First-principles data

According to r²SCAN, an O atom (bonded to 1 In and 2 Ga; 2.64 Å from the defect) at an O vacancy with one H 3.7 Å away (charge +1; as H on metal; the missing O was bonded to 3 In and 2 Zn; the metals nearest to the vacant site are Zn at 2.2 Å, In at 2.2 Å, In at 2.3 Å, In at 2.5 Å and Zn at 2.5 Å) in a-InGaZnO (In:Ga:Zn = 2:1:3) (remark: not checked against measurements; a learned potential made the glass; without the cell's charged background, about 0.2 eV higher per unit of positive charge; with the core hole its sign may differ) has an initial-state O 1s binding-energy shift (relative to its element's mean in the defect-free film) of 0.01 eV and an initial-state O 1s binding-energy shift (relative to the same atom without the defect) of -0.26 eV.

According to HSE06 (partly with r²SCAN force constants) + T-matrix and Boltzmann transport, La_Ga in alpha-gallium nitride (orientation-averaged, net charge +1 e, 1 unpaired e⁻, free-carrier scattering not included) (remark: the same calculation in r2SCAN missed its lab check on dopants that give free carriers; the defect's scattering is probably a little low; leaves out scattering by the defect's spin or reorientation; rough, as its electronic state depends on the k-points) has a threshold defect concentration (lowering the lattice thermal conductivity at 300 K by 10%) of 1.6e+18 cm⁻³ and a threshold defect concentration (lowering the lattice thermal conductivity at 300 K by 50%) of 3.3e+19 cm⁻³.

According to PBEsol on r²SCAN geometries, Ptᵢ in dimolybdenum carbide (Mo₂C) in Pbcn (remark: not checked against measurements; a lower, disordered structure isn't counted) has a solution energy (against bulk Pt) of 5.57 eV.

At the transition-state theory on HSE06-D3(BJ)//r²SCAN+rVV10 level, the reaction Si-H* + FeCp2 → Si-Fe(C5H5)* + CpH (ligand exchange on a hydrogen-ended surface) on Si(100)-(2×1), with one H on each dimer atom (1.18 nm² cell) (remark: not checked against measurements; a spin crossing wasn't calculated) shows a log10 of the rate constant of crossing the barrier in s⁻¹ (from the adsorbed state, 100 °C) of -15.5, a log10 of the rate constant of crossing the barrier in s⁻¹ (from the adsorbed state, 200 °C) of -9.4, a log10 of the rate constant of crossing the barrier in s⁻¹ (from the adsorbed state, 300 °C) of -5.4 and a log10 of the rate constant of crossing the barrier in s⁻¹ (from the adsorbed state, 400 °C) of -2.7.